Within DFT (PBE), Ga2AlAs3 (space group P3m1) is found to have a theoretical smallest direct gap of 0.518 eV.

Within PBEsol0, tetragonal AgReO4 (space group I41/a, No. 88) is found to have a theoretical smallest direct gap of 4.697 eV.

monoclinic Ge3Si13 (space group Cm, No. 8) ((001)-plane biaxial strain: -1.6%) was studied in HSE06@PBE, where its theoretical smallest direct gap equals 1.550 eV.

beta-Ge3N4 (space group P63/m) (+2% biaxial strain in the (0001) plane) was studied in PBE0@PBE, where its theoretical smallest direct gap equals 3.357 eV.

Within PBE0, rhombohedral HgZnSeTe (space group R3m, No. 160) is found to have a theoretical smallest direct gap of 0.768 eV.

monoclinic Zn8S7Se (space group Pm, No. 6) (ε_[010] = +3%, uniaxial) was studied in GLLB-SC, where its theoretical smallest direct gap equals 3.083 eV.

cubic CsGeBr3 was studied in DFT (PBEsol), where its theoretical smallest direct gap equals 0.338 eV.

orthorhombic GeZrO3 (space group Pnma, No. 62) was studied in HSE06@PBE, where its theoretical smallest direct gap equals 3.490 eV.

cubic Zr4Co4BiSb3 (space group P-43m, No. 215) was studied in GW (G0W0 from PBE), where its theoretical smallest direct gap equals 1.849 eV.

hexagonal Y2InGaO6 (space group P-6m2, No. 187) (ε_biax = +2% in the (0001) plane, all other strains zero) was studied in PBE0@PBE, where its theoretical smallest direct gap equals 4.757 eV.

tetragonal MgSn3O4 (space group P4mm, No. 99) (under 8 GPa pressure) was studied in DFT-LDA, where its theoretical smallest direct gap equals 1.282 eV.

Within DFT (PBEsol), rhombohedral SnGeTe2 (space group R-3m, No. 166) (remark: doubtful: the gap is so narrow that the bands may be crossed or inverted) is found to have a theoretical smallest direct gap of 0.116 eV.

Within WC, rhombohedral InAlCdO4 (space group R3m, No. 160) is found to have a theoretical smallest direct gap of 1.097 eV.

monoclinic In3AlSb2As2 (space group C2, No. 5) was studied in DFT (PBEsol) (remark: doubtful: the gap is so narrow that the bands may be crossed or inverted), where its theoretical smallest direct gap equals 0.095 eV.

orthorhombic InGaAl2Sb4 (space group Pmm2, No. 25) (under 1 GPa pressure) was studied in HSE06@PBE, where its theoretical smallest direct gap equals 1.333 eV.

Within HSE06 hybrid DFT, trigonal ScGe2SbTe5 (space group P3m1, No. 156) is found to have a theoretical smallest direct gap of 0.665 eV.